r2SCAN predicts that SrFePdAl5 (Imm2) has an elastic constant (C44) of 42.8 GPa, an elastic constant (C55) of 48.6 GPa and an elastic constant (C66) of 59.5 GPa.

r2SCAN gives CuIrRhGe (F-43m) an elastic constant (C11) of 330 GPa, an elastic constant (C12) of 202 GPa and an elastic constant (C44) of 95.4 GPa.